| Crystal | Symmetry | Theory | Density of states at the Fermi energy [per eV per atom] |
|---|---|---|---|
| Ni3Sb2Se2 | C2/m | r2SCAN meta-GGA | 0.60 |
| InSrZn2 | Pmma, no. 51 | r2SCAN meta-GGA | 0.42 |
| TiFeP | P-62m | r2SCAN meta-GGA | 0.42 |
| NiCoPdS4 | Imma | r2SCAN meta-GGA | 0.37 |
| CoTa4Zn | P4/mcc, no. 124 | r2SCAN meta-GGA | 0.81 |
| AlIr3V2 | P4/mmm, no. 123 | r2SCAN meta-GGA | 0.57 |
| Cs2KTe3 | Cmcm, no. 63 | r2SCAN+rVV10 | 0.31 |
| YHfCo4 | F-43m | r2SCAN meta-GGA | 0.81 |
| Ca5Zn4Al | P4/mmm | r2SCAN meta-GGA | 0.58 |
| BaCaIn2Mg2 | P-3m1, no. 164 | r2SCAN meta-GGA | 0.48 |
| PdRhTa | Cmcm, no. 63 | r2SCAN meta-GGA | 0.27 |
| MoV4W5 | C2/m, no. 12 | r2SCAN meta-GGA | 0.63 |
| Pt4Sn5 | P63/mmc | r2SCAN meta-GGA | 0.31 |
| FeNi4Pt3 | Immm | r2SCAN meta-GGA | 0.82 |
| AsNaO5Pd | C2/c, no. 15 | r2SCAN meta-GGA | 0.21 |
| Ag2Br6Rb | C2/m, no. 12 | r2SCAN+rVV10 | 0.30 |
| Al3Ba5In2Sn | P-6m2, no. 187 | r2SCAN meta-GGA | 0.36 |
| CTi2ZnZr | P4/mmm, no. 123 | r2SCAN meta-GGA | 0.43 |
| Ge2Sc5 | C2/c, no. 15 | r2SCAN meta-GGA | 0.58 |
| CsPd2Bi | Pmmn | r2SCAN+rVV10 | 0.56 |
| MoNi6Sc | Pmm2, no. 25 | r2SCAN meta-GGA | 0.73 |
| C2MgO6Rb | C2/c, no. 15 | r2SCAN meta-GGA | 0.13 |
| BPdPt2 | Imma, no. 74 | r2SCAN meta-GGA | 0.56 |
| FeNb6Sn | Pm-3, no. 200 | r2SCAN meta-GGA | 0.96 |